First-principles data

ZnMg₂Te₃ in Cc, interstitial Ag (Agᵢ) by r²SCAN+rVV10 (remark: may include the filling of a band) -> E_bind (single Ag interstitial) -2.23 eV
Mg₄Bi₂O₉ in P-3c1, interstitial Ag (Agᵢ) by r²SCAN (remark: may include the filling of a band) -> E_bind (single Ag interstitial) -2.89 eV
high-temperature Ru₂Ge₃, interstitial Ag (Agᵢ) by r²SCAN (remark: may include the filling of a band) -> E_bind (single Ag interstitial) -3.09 eV
titanium orthosilicate in F-43m, interstitial Ag (Agᵢ) by r²SCAN -> E_bind (single Ag interstitial) -2.56 eV, excess volume of the cell with one added Ag atom over the pristine cell -8.4 Å³, ΔM_tot of the cell on adding one Ag atom 1 μ_B
Nb₃FeNd₂Ca₂O₁₄ in P2/c, interstitial Ag (Agᵢ) by r²SCAN+U (remark: 4f moments left out) -> E_bind (single Ag interstitial) -3.33 eV, excess volume of the cell with one added Ag atom over the pristine cell 19.8 Å³, ΔM_tot of the cell on adding one Ag atom 1 μ_B
TaHfC₂ in R-3m, interstitial Ag (Agᵢ) by r²SCAN (remark: with one C atom pushed out of its site, with the framework broken) -> E_bind (single Ag interstitial) -9.42 eV
Mg₃Te₂Se in Cc, interstitial Ag (Agᵢ) by r²SCAN+rVV10 (remark: may include the filling of a band) -> E_bind (single Ag interstitial) -2.40 eV
VTe₄ in P4/mcc, interstitial Ag (Agᵢ) by r²SCAN+rVV10 -> E_bind (single Ag interstitial) -0.33 eV, excess volume of the cell with one added Ag atom over the pristine cell -1.4 Å³, ΔM_tot of the cell on adding one Ag atom 5 μ_B
CdHg₂Se₃ in Cc, interstitial Ag (Agᵢ) by r²SCAN+rVV10 -> E_bind (single Ag interstitial) -1.07 eV, excess volume of the cell with one added Ag atom over the pristine cell 16.3 Å³, ΔM_tot of the cell on adding one Ag atom 0.00 μ_B
scandium carbodiimide in R-3c, interstitial Ag (Agᵢ) by r²SCAN (remark: in a cell of 22 atoms, may include the filling of a band) -> E_bind (single Ag interstitial) -2.50 eV
Bi₈Pd₄Ca₃ in Pbam, interstitial Ag (Agᵢ) by r²SCAN+rVV10 -> E_bind (single Ag interstitial) -1.01 eV, excess volume of the cell with one added Ag atom over the pristine cell 21.2 Å³, ΔM_tot of the cell on adding one Ag atom 0.00 μ_B
Hg2ZnSe3 in Cc, interstitial Ag by r²SCAN+rVV10 -> E_bind (single Ag interstitial) -1.30 eV, excess volume of the cell with one added Ag atom over the pristine cell 19.0 Å³, ΔM_tot of the cell on adding one Ag atom 0.00 μ_B
Sr₃Cs₂Cl₈ in C2/m, interstitial Ag (Agᵢ) by r²SCAN+rVV10 -> E_bind (single Ag interstitial) -2.53 eV
Sr-celsian (strontium aluminosilicate) in C2/c, interstitial Ag (Agᵢ) by r²SCAN -> E_bind (single Ag interstitial) -3.46 eV, excess volume of the cell with one added Ag atom over the pristine cell 14.4 Å³, ΔM_tot of the cell on adding one Ag atom 1 μ_B
monoclinic dysprosia in C2/m, interstitial Ag (Agᵢ) by r²SCAN (remark: may include the filling of a band) -> E_bind (single Ag interstitial) -5.54 eV
Ru₇Ba₂O₁₈ in P-1, interstitial Ag (Agᵢ) by r²SCAN -> E_bind (single Ag interstitial) -2.82 eV, excess volume of the cell with one added Ag atom over the pristine cell 20.0 Å³, ΔM_tot of the cell on adding one Ag atom 1 μ_B